Computed values

Calculations on the etch step (*O)SiF3 + HF(g) → *OH + SiF4(g) (HF breaking the last Si-O back bond, with a neighbouring group of the surface as the proton's relay; once the site has reacted with 2 HF) on α-quartz SiO2(10-10) with 7.6 vicinal silanols per nm² (1.31 nm² cell) with HSE06-D3(BJ)//r²SCAN+rVV10 with a ωB97M-V cluster correction (remark: not checked against measurements; a better way to the gas may need less; other bonds change too) yield an energy required to desorb the volatile reaction product of 0.33 eV.
With PBEsol on r²SCAN geometries, we obtain for Nb on Ta's site in amorphous Ir45Ta55 (mean over sites) (remark: the same calculation in r2SCAN missed its lab check; a learned potential made the glass; only 2 sites gave a value; sites were chosen for an easy hop of the host's atom) a vacancy-hop activation energy relative to Ta self-diffusion (migration barrier difference minus binding energy) of -0.13 eV.
With binary-encounter-Bethe (BEB) theory on G0W0 levels//ωB97X-D3(BJ), we obtain for gaseous IrCp(PF3) (name: (cyclopentadienyl)(trifluorophosphine)iridium) (remark: not checked against measurements; a ground state's spin is unsure) a Maxwell-averaged electron ionisation rate coefficient ⟨σv⟩ at T<sub>e</sub> = 2 eV of 1.3e-15 m³/s, a Maxwell-averaged electron ionisation rate coefficient ⟨σv⟩ at T<sub>e</sub> = 3 eV of 7.8e-15 m³/s, a Maxwell-averaged electron ionisation rate coefficient ⟨σv⟩ at T<sub>e</sub> = 5 eV of 4e-14 m³/s and a Maxwell-averaged electron ionisation rate coefficient ⟨σv⟩ at T<sub>e</sub> = 10 eV of 1.8e-13 m³/s.
Calculations on the etch step Br2(g) → Br (on 1 Al) + Br (on 1 O), with the surface's O-Al formed (Br2 breaking its Br-Br bond) on adsorbate-free (0001) surface of alpha-phase Al<sub>2</sub>O<sub>3</sub> (cell area 1.37 nm²) with r²SCAN+rVV10 (remark: not checked against measurements) yield an energy change on adsorption of the intact reactant (negative if bound) of -0.78 eV and a product energy relative to the separated reactants of -0.62 eV.
Calculations on an extra Mn atom in amorphous Si3N4 (mean over cells' lowest sites) with r²SCAN+rVV10 on r²SCAN geometries (remark: not checked against measurements; a learned potential made the glass; the guest binds to a flaw of the glass in some cells) yield a (1+/2+) double donor level above the valence band of 1.37 eV and a (0/1+) donor level above the valence band of 1.44 eV.
With LAK + Landauer transport, we obtain for the Σ33 (225) STGB ([1-10] tilt axis) in FCC Cu (remark: the same calculation in r2SCAN missed its lab check; may include another fault beside the boundary; may depend on the cell's size) a RA of 0.0902 fΩ m² and an electron reflection coefficient R (mean) of 9.25 %.
Calculations on a Mg-for-Hf substitution complexed with a Ti-for-Hf substitution (Mg<sub>Hf</sub>–Ti<sub>Hf</sub>) in HZO (space group No. 7) (polar orthorhombic phase, Hf and Zr in alternate (001) planes, charge -1, spin 1/2, about C1 symmetry, nucleus: Hf with 7 O at 2.02 to 2.28 Å, 2.28 Å from the atom with the most spin) with PBEsol on HSE06 geometries (remark: this charge is never the stable one) yield a Voronoi atomic spin population ρ of -0.010 electrons.
Calculations on the reaction H2* → 2 H* on Al/Rh-terminated RhAl(110) precovered with 3.0 N(CH3)2 per nm² (1.01 nm² cell) with harmonic transition-state theory on optB88-vdW//rev-vdW-DF2 (remark: the same calculation in rev-vdW-DF2 missed its lab check on clean surfaces' barriers) yield a log10 of the reverse rate coefficient in s⁻¹ per surface site at 300 °C, for unit coverages of the reacting species of 6.0 and a decadic logarithm of the reactive sticking coefficient at 300 °C in the absence of blocking by the layer of -0.3.
Calculations on the etch step Br2(g) → Br (on a further Si) + Br (on a further Si), with the surface's Si-Si parted (the first reaction of Br2 near the Si-Si back bond of (*Si)SiF3; once the site has reacted with 2 F2) on F-Si(100) surface (2×1, 1 F on each dimer atom) (cell area 1.18 nm²) with r²SCAN+rVV10 yield a transition-state shift in the cell's outward dipole moment, referenced to the surface before the step of 0.08 e Å and a change in the slab's outward dipole per simulation cell from the unreacted surface to the products before desorption of 0.20 e Å.
With dielectric-dependent range-separated hybrid r²SCAN, we obtain for an adatom of Ti on free-standing monolayer WSe2 (2H) under 2% biaxial compression (remark: a charge is only barely stable) a most positive stable charge state of 2 e and a smallest stable q (signed) of -1 e.
Calculations on an O atom (bonded to 3 Ga; 2.62 Å from the defect) at an O vacancy holding one H (charge -1; as H on metal; the missing O was bonded to 3 Ga; nearest metals Ga at 1.2 Å, Ga at 1.8 Å, Ga at 2.8 Å, Ga at 2.9 Å and Zn at 3.5 Å) in amorphous Ga-Zn mixed oxide with a molar Ga-to-Zn ratio of 2:1 with LAK on r²SCAN geometries (remark: such values missed their lab check; a learned potential made the glass; metals trap two of the electrons) yield a ¹⁷O quadrupolar coupling constant C_Q of 4.85 MHz.
Calculations on Rh(Me-amd)(CO)2 adsorbed on Rh(111) precovered with 5.7 NH per nm² (1.57 nm² cell, Me-amd: N,N'-dimethylacetamidinate) with RPBE//rev-vdW-DF2 (remark: the same calculation in rev-vdW-DF2 missed its lab check on clean surfaces; a ligand is bound by another atom than usual) yield an adsorption energy relative to that on the clean surface (positive = destabilized) of 0.71 eV.
With r²SCAN+rVV10, we obtain for the reaction Ge-H* + Ta(NMe2)5 → Ge-Ta(NMe2)4* + HNMe2 (ligand exchange on a hydrogen-ended surface) on Ge(100)-(2×1), with one H on each dimer atom (1.28 nm² cell) a formed Ta-Ge bond length in the final state (FS) of 2.90 angstrom.
With HSE06, we obtain for oxygen interstitial defect in amorphous In-Ga-Zn oxide of metal composition In:Ga:Zn = 2:1:2 (relative to (1/2)O<sub>2</sub> with E<sub>F</sub> at the CB minimum, site whose relaxed q = 0 state is a peroxy group, bonds in Å: first O to Zn 2.00 and In 2.14, second O to Zn 1.93 and In 2.27) (remark: a learned potential made the glass; not checked against measurements, and a related check on crystals missed; one site in one model; includes a lasting rearrangement of the glass) an E^f (q = -2) of -0.04 eV.
Calculations on the ligand transfer F* + AlCl(CH3)2 → Cl* + AlF(CH3)2, which hands Cl to a top Zr atom (originally bonded to 5 F and 3 O; already with 1 Cl in place of as many F) on fluorinated monoclinic ZrO2(-111), with 18.0 F per nm² (1.33 nm² cell) with rev-vdW-DF2//r²SCAN+rVV10 (remark: not checked against measurements; the ligand ends on another atom; the starting surface has a lower form; the surface is metastable, as it has a lower form) yield an energy of the separated products relative to the most strongly bound state found of 1.62 eV.
Calculations on silicon carbide (space group No. 186) (6H, tensile loading ∥ [0001], uniaxial stress state) with RPBE yield a true axial stress σ<sub>t</sub> under 1% tensile strain of 5.02 GPa, a true axial stress σ<sub>t</sub> under 2.5% tensile strain of 12.1 GPa, a true axial stress σ<sub>t</sub> under 5% tensile strain of 22.7 GPa, a true axial stress σ<sub>t</sub> under 7.5% tensile strain of 31.4 GPa, a true axial stress σ<sub>t</sub> under 10% tensile strain of 37.9 GPa and a true axial stress σ<sub>t</sub> under 12.5% tensile strain of 42.0 GPa.
With HSE06, we obtain for an Al-for-Mg substitution complexed with a Mg vacancy (Al<sub>Mg</sub>–V<sub>Mg</sub>) in rock salt magnesium oxide (charge +1, spin 1, about C2v symmetry, nucleus: Mg with 6 O at 2.05 to 2.14 Å, 2.14 Å from the atom with the most spin, mean of 4 alike) (remark: the sign means little, as η is near 1) a magnesium-25 quadrupole coupling constant eQV_zz/h of -2.84 MHz and a quadrupolar asymmetry parameter η<sub>Q</sub> of 0.94.
Calculations on Al on C's site next to N on C's site in C (space group Fd-3m) (charge +1, spin 1/2, about Cs symmetry, nucleus: N with 3 C at 1.50 to 1.51 Å and 1 Al at 1.76 Å, part of the defect, 2.9 Å from the atom with the most spin) with PBEsol on HSE06 geometries (remark: probably depends on the cell's size) yield a ¹⁴N Fermi contact hyperfine constant of -0.54 MHz, a ¹⁴N dipolar HFCC A<sub>dip</sub> (A∥ = A<sub>iso</sub> + 2A_dip) of 0.28 MHz, a quadrupolar coupling constant C<sub>Q</sub> for nitrogen-14 of -5.18 MHz and a Voronoi atomic spin population ρ of 0.003 electrons.
With CCSD(T)//ωB97X-D3(BJ), we obtain for gaseous ZrCl4(CO) (name: carbonyltetrachlorozirconium) (remark: not checked against measurements) an ionisation energy (vertical) of 11.62 eV, an adiabatic IE of 10.65 eV, an electron affinity (vertical) of 1.14 eV, an AEA of 1.91 eV and an anion vertical detachment energy of 2.63 eV.
With ωB97X-D3(BJ), we obtain for the exchange reaction TaH(CH<sub>3</sub>)<sub>3</sub>Cl(g) + SiH<sub>4</sub>(g) → TaH<sub>2</sub>(CH<sub>3</sub>)<sub>3</sub>(g) + SiH<sub>3</sub>Cl(g) a Ta-H bond length in the first product (bond formed by the reaction) of 1.77 angstrom, a Mayer bond order of the first product's new tantalum–hydrogen bond of 0.97, a Hirshfeld partial charge on the Ta atom of the first product of 0.64 e, a Si–Cl internuclear separation for the new bond in the second-listed product of 2.05 angstrom, a Si–Cl Mayer bond order in the second product (new bond) of 1.13 and a Hirshfeld charge on Si in the second product of 0.34 e.
Calculations on Mo(CH2CHCH2)4 adsorbed on Mo(110) precovered with 9.1 CO per nm² (1.75 nm² cell) with rev-vdW-DF2 (remark: includes a transfer of charge that depends on the cell, and is probably overstated) yield a Bader charge on the adsorbate (net) of 0.54 e, an adsorption-induced work function change of -1.52 eV and a highest-frequency harmonic mode of the adsorbate of 3173 1/cm.
Calculations on Pr-substituted Pbca HfO<sub>2</sub> (antipolar orthorhombic), Pr/(all cations) = 12.5%, compensating O vacancy site fraction = 3.12% (zero external stress, random alloy modelled by one Hf<sub>28</sub>Pr<sub>4</sub>O<sub>62</sub> SQS) with LDA (remark: not checked against measurements; the polar phase is strongly distorted) yield an energy referenced to the polar Pca21 structure of -0.5 meV per formula unit.
With DD-r²SCAN, we obtain for Ga on Ti's site in rutile TiO2 (space group P42/mnm) (net spin 1 μB at charge 0 and 0 μB at charge -1) (remark: depends on the cell's size; such values missed their lab check) a vertical emission energy for radiative capture of an electron by the defect in charge state 0 of 1.69 eV.
Calculations on the gas-phase abstraction Rh(EtCp)(CO)2 + O → Rh(cyclo[C(CHCH3)CHCHCHCH])(CO)2 + OH with transition-state theory with Eckart tunneling on ωB97M-V//ωB97X-D3(BJ) (remark: not checked against measurements; overstated, as the saddle lies below the reactants) yield a base-10 logarithm of the limiting high-pressure rate constant k<sub>∞</sub> in cm³ molecule⁻¹ s⁻¹ at 100 °C of -9.3, a base-10 logarithm of the limiting high-pressure rate constant k<sub>∞</sub> in cm³ molecule⁻¹ s⁻¹ at 200 °C of -9.3, a base-10 logarithm of the limiting high-pressure rate constant k<sub>∞</sub> in cm³ molecule⁻¹ s⁻¹ at 300 °C of -9.6 and a base-10 logarithm of the limiting high-pressure rate constant k<sub>∞</sub> in cm³ molecule⁻¹ s⁻¹ at 400 °C of -9.8.
Calculations on a Zn atom (bonded to 4 O; 3.55 Å from the defect) at an O vacancy with one H 4.3 Å away (charge -1; as H on metal; the missing O was bonded to 2 In and 2 Zn; the metals nearest to the vacant site are In at 1.7 Å, Zn at 1.9 Å, Zn at 2.0 Å, Zn at 2.6 Å and Zn at 3.3 Å) in amorphous In-Ga-Zn-O (In:Ga:Zn = 1:1:2) with r2SCAN (remark: not checked against measurements; a learned potential made the glass; it may ionize in a larger cell; metals trap two of the electrons, and in HSE06 such forms are almost never as stable as charge +1; includes a lasting rearrangement of the glass; without the cell's charged background, about 0.2 eV higher per unit of positive charge; with the core hole its sign may differ) yield a Zn 1s XPS binding energy shift (initial-state approximation) referenced to the mean of all Zn sites in the defect-free film of 0.18 eV and an initial-state Zn 1s core-level shift (CLS) from the same atom's binding energy in the pristine structure of 0.07 eV.
Calculations on a single Sn adatom on bare CoSi2(111), ending in a Si-Co-Si trilayer (unreacted on the surface) with r²SCAN+rVV10 (remark: this method missed its lab check) yield an E<sub>bind</sub> vs. free atom (> 0 if bound) of 4.63 eV.
With LAK on r²SCAN geometries, we obtain for a Ga atom (bonded to 4 O; 3.56 Å from the defect) at interstitial H (charge -1; as a hydroxyl; nearest metals Ga at 2.4 Å, Ga at 2.6 Å, Ga at 2.6 Å, Ga at 2.7 Å and Ga at 2.8 Å) in Ga<sub>2</sub>O<sub>3</sub> in the amorphous state (remark: such values missed their lab check; a learned potential made the glass; metals trap two of the electrons; includes a lasting rearrangement of the glass) a nuclear quadrupole coupling constant C_Q of ⁷¹Ga of 5.3 MHz.
With DD-PBE0 on HSE06 geometries, we obtain for a Ge-for-Al substitution complexed with a Ti-for-Al substitution (Ge<sub>Al</sub>–Ti<sub>Al</sub>) in 2H-aluminum nitride (q = -1, S = 1/2, approximate Cs symmetry) a total spin-up minus spin-down population of the Al atoms of 0.05 electrons, a total spin-up minus spin-down population of the Ge atoms of 0.03 electrons, a total spin-up minus spin-down population of the N atoms of 0.08 electrons and a total spin-up minus spin-down population of the Ti atoms of 0.84 electrons.
Calculations on SiH<sub>2</sub>I<sub>2</sub>* dissociation into SiH<sub>2</sub>I* and I* on Si-terminated TaSi<sub>2</sub>(10-12) with 7.9 preadsorbed Br atoms per nm² (supercell area of 1.53 nm²) with optB88-vdW//rev-vdW-DF2 (remark: the same calculation in rev-vdW-DF2 missed its lab check on clean surfaces' barriers; the surface itself rearranges; an adsorbed state may be short-lived; it may split as it lands; the layer has a lower arrangement that the search missed; the layer rearranges into a higher form than its reference, and a lower one may exist; may include a further rebuilding of the surface; only an estimate, as no saddle converged) yield a reaction barrier measured from the adsorbed reactant of 2.64 eV.
Calculations on a B-for-Ga substitution complexed with a Fe-for-Ga substitution (B<sub>Ga</sub>–Fe<sub>Ga</sub>) in wurtzite gallium nitride (space group No. 186) (total magnetization (μB): 5 for q = 0, 4 for q = -1) with HSE06 yield a ΔQ (0/-1) of 1.00 amu^½ Å and a maximum ionic displacement between the 0 and -1 charge states of 0.09 angstrom.
Calculations on the Si-H cleavage reaction between the NH<sub>2</sub>O⁻ anion and the native oxide layer on Si in aqueous media (cluster model: Si(OSiH<sub>3</sub>)<sub>2</sub>(SiH<sub>3</sub>)-H) (explicit solvation by 3 further H2O, 1 mol dm⁻³ etchant, by an associative mechanism) with ωB97M-V/SMD//B3LYP-D4 (remark: this method missed its lab check) yield a free energy of activation ΔG<sub>act</sub> (25 °C, max. rise from reactants or any prior minimum) of 51.9 kJ/mol, a log10 of the Eyring rate constant per bond (s⁻¹) at 25 °C and 1 M etchant of 3.7 and a log k<sub>2</sub> (Eyring, per bond, k<sub>2</sub> in M⁻¹ s⁻¹, 25 °C, infinite dilution) of 7.6.
With DD-RSH-CAM, we obtain for Mg on Hf's site in HfO2 (space group P42/nmc) a (0/2+) transition level above the valence band of 2.27 eV and a (0/2+) transition level below the conduction band of 5.08 eV.